formula, symmetry, case, functional, remark, specific surface energy [J m⁻²]
Tl2WO4, "C2/m, #12", (2 0 -1) facet, r2SCAN+rVV10, -, 0.2
FePd3, P4/mmm, (102) surface, r2SCAN meta-GGA, -, 1.6
La2IrTa3O12, "P-1, #2", (-1 1 1) facet, r2SCAN meta-GGA, -, 0.9
monoclinic Ba2TiO4, -, (1 0 -1) facet, r2SCAN meta-GGA, -, 0.7
Ti3V2Re4Pd, "P4/mmm, #123", (1 0 0) facet, r2SCAN meta-GGA, -, 3.0
Cu2ZnSiSe2S2, "C2, #5", (1 0 0) facet, r2SCAN meta-GGA, -, 0.4
Sr5Si2N6, "C2/c, #15", (1 1 0) facet, r2SCAN meta-GGA, -, 0.9
Li3IrPd4Zn4In4, "Fm-3m, #225", (1 1 0) facet, r2SCAN+rVV10, -, 1.2
TiTaMo4, "Cmmm, #65", (1 1 0) facet, r2SCAN meta-GGA, -, 3.1
YGeBO5, "C2/c, #15", (1 0 0) facet, r2SCAN meta-GGA, -, 0.7
YCo4B2C, Cmmm, (101) surface, r2SCAN meta-GGA, -, 2.1
Mg4Be6O(PO4)6, "P23, #195", (1 1 1) facet, r2SCAN meta-GGA, -, 0.9
BaCoGa6, P4/mmm, "(112) surface, no spin", DFT (PBEsol), -, 1.0
Ca17HgSb6(BO3)6, "P31m, #157", (0001) facet, r2SCAN meta-GGA, may be polar, 0.8
Y7CdGa16, "Amm2, #38", (2 1 1) facet, r2SCAN meta-GGA, -, 1.2
HfW4C5, P63/mmc, (10-10) surface, r2SCAN meta-GGA, -, 3.3